Calculated properties

Compound, Space group, Theory, Total magnetic moment per atom [μB/atom]
VPd3Pt4, #139, r2SCAN meta-GGA, 0.0
Ag3(PO4)2, #14, r2SCAN meta-GGA, 0.0
KFe(NO3)(PO4), P-1, r²SCAN+U, 0.0
La2Cu2O5, #12, r²SCAN+U, 0.0